Computed values

[Au(C₃H₃O₄)(OH)(H₂O)₂]⁺ in aqueous solution, square planar, singlet, ligand bound by 1 carboxyl O, protonated at carboxyl O; ligand, in any protonation state: malonate
functional: ωB97M-V/SMD//B3LYP-D4 with no outer waters
ε_HOMO: -10.984 eV
LUMO energy (may be a diffuse state): -1.632 eV
ΔE_solv (continuum model): -349.7 kJ mol⁻¹
dipole moment μ about the centre of mass: 7.36 D

[Cu(C₃H₄N₂)(OH)(H₂O)₃]⁺ in aqueous solution, square pyramidal, doublet, ligand bound by 1 ring N, protonated at ring N; ligand, in any protonation state: pyrazole
functional: ωB97M-V/SMD//B3LYP-D4 with no outer waters
ε_HOMO: -9.780 eV
LUMO energy (may be a diffuse state): -0.361 eV
ΔE_solv (continuum model): -297.3 kJ mol⁻¹
dipole moment μ about the centre of mass: 6.24 D

aqueous [TeF4(H2O)], distorted square pyramidal, singlet
functional: ωB97M-V/SMD//B3LYP-D4 with no outer waters
ε_HOMO: -11.383 eV
LUMO energy (may be a diffuse state): 0.107 eV
ΔE_solv (continuum model): -114.0 kJ mol⁻¹
molecular dipole moment: 9.78 D

uncharged aqueous species [Pt(SO₄)(H₂O)₃], square planar, singlet, ligand bound by 1 sulfuryl O; ligand, in any protonation state: sulfate
functional: ωB97M-V/SMD//B3LYP-D4 with no outer waters
ε_HOMO: -9.702 eV
LUMO energy (may be a diffuse state): 0.465 eV
ΔE_solv (continuum model): -308.9 kJ mol⁻¹
molecular dipole moment: 25.55 D

[Ru(OH)₄(H₂O)₂]⁻ anion in water, octahedral, doublet
functional: ωB97M-V/SMD//B3LYP-D4 with no outer waters
ε_HOMO: -7.730 eV
LUMO energy (may be a diffuse state): 0.732 eV
ΔE_solv (continuum model): -405.8 kJ mol⁻¹
dipole moment μ about the centre of mass: 8.54 D

[GeCl₅(H₂O)]⁻ anion in water, octahedral, singlet
functional: ωB97M-V/SMD//B3LYP-D4 with no outer waters
ε_HOMO: -9.746 eV
LUMO energy (may be a diffuse state): -0.511 eV
ΔE_solv (continuum model): -216.2 kJ mol⁻¹
dipole moment μ about the centre of mass: 6.54 D

aqueous [Zr(C2F3O2)(OH)3(H2O)2], distorted octahedral, singlet, ligand bound by 1 carboxyl O; ligand, in any protonation state: trifluoroacetate
functional: ωB97M-V/SMD//B3LYP-D4 with no outer waters
ε_HOMO: -10.897 eV
LUMO energy (may be a diffuse state): 0.579 eV
ΔE_solv (continuum model): -163.5 kJ mol⁻¹
molecular dipole moment: 10.90 D

[InCl₅(H₂O)]2- in aqueous media, octahedral, singlet
functional: ωB97M-V/SMD//B3LYP-D4 with no outer waters
ε_HOMO: -9.275 eV
LUMO energy (may be a diffuse state): 0.278 eV
ΔE_solv (continuum model): -701.1 kJ mol⁻¹
dipole moment μ about the centre of mass: 6.62 D

[Co(C₃H₂O₄)(H₂O)₄]⁺ in aqueous solution, octahedral, singlet, ligand bound by 2 carboxyl O; ligand, in any protonation state: malonate
functional: ωB97M-V/SMD//B3LYP-D4 with no outer waters
ε_HOMO: -10.302 eV
LUMO energy (may be a diffuse state): -0.770 eV
ΔE_solv (continuum model): -477.4 kJ mol⁻¹
dipole moment μ about the centre of mass: 20.16 D

aqueous [Ga(C2H4NO2)(OH)(H2O)3]⁺, octahedral, singlet, ligand bound by 1 amine N and 1 carboxyl O; ligand, in any protonation state: glycinate
functional: ωB97M-V/SMD//B3LYP-D4 with no outer waters
ε_HOMO: -10.366 eV
LUMO energy (may be a diffuse state): 0.386 eV
ΔE_solv (continuum model): -396.1 kJ mol⁻¹
dipole moment μ about the centre of mass: 10.22 D

[Ru(C₂O₄)₂(H₂O)₂]⁻ anion in water, octahedral, doublet, ligand bound by 4 carboxyl O; ligand, in any protonation state: oxalate
functional: ωB97M-V/SMD//B3LYP-D4 with no outer waters
ε_HOMO: -9.119 eV
LUMO energy (may be a diffuse state): -0.788 eV
ΔE_solv (continuum model): -405.9 kJ mol⁻¹
dipole moment μ about the centre of mass: 22.13 D

aqueous [Ag(NH2OH)(H2O)3]⁺, roughly seesaw, singlet, ligand bound by 1 amine N, protonated at O on N; ligand, in any protonation state: hydroxylamine
functional: ωB97M-V/SMD//B3LYP-D4 with no outer waters
ε_HOMO: -9.709 eV
LUMO energy (may be a diffuse state): 0.381 eV
ΔE_solv (continuum model): -274.1 kJ mol⁻¹
dipole moment μ about the centre of mass: 3.40 D